Simulation summary

* a free-standing (001) film of 6 cation layers cut from tetragonal (P42/nmc) HfO2, indexed on a 3.6 × 3.6 × 5.2 Å cell, 1×2 cell, bare: r2SCAN+rVV10 (remark: the same calculation in HSE06 missed its lab check; it may have no barrier to the lower form; only metastable; the k-mesh can miss a band edge) ionisation energy (from the bulk band edge, mean of both faces) 8.32 eV
* substrate-free film of 10 cation layers cut parallel to (11-20) from a wurtzite-type AlN crystal (P63mc), adsorbate density 3 HF/27 Å² on each face: r2SCAN+rVV10 (remark: not checked against measurements; sensitive to the arrangement of H; the k-mesh can miss a band edge) ionisation energy (mean of both faces) 7.20 eV, electron affinity (mean of both faces) 2.04 eV, calculated band gap (counting any surface states) 5.15 eV
* t-Hf₀.₅Zr₀.₅O₂ (001) slab in vacuum (P42/nmc, 2 cation layers), 2 H₂O adsorbed on each side of the slab per 26 Å² cell, Hf and Zr on alternating planes, indexed to a 3.6 × 3.6 × 5.2 Å bulk cell: HSE06 on r2SCAN+rVV10 geometries (remark: not checked against measurements; the film left that phase as it relaxed, and what it became depends on the search; sensitive to the arrangement of H; the k-mesh can miss a band edge) ionisation energy (mean of both faces) 6.46 eV, electron affinity (mean of both faces) 0.77 eV, calculated band gap (counting any surface states) 5.69 eV
* suspended 6-cation-layer-thick TiO₂ membrane cut parallel to the (112) plane of anatase (I41/amd), adsorbate density 3 H₂O/29 Å² on each face: HSE06 on r2SCAN+rVV10 geometries (remark: this method missed its lab check; some molecules are loosely bound and turn easily; sensitive to the arrangement of H; the k-mesh can miss a band edge) ionisation energy (from the bulk band edge, mean of both faces) 7.83 eV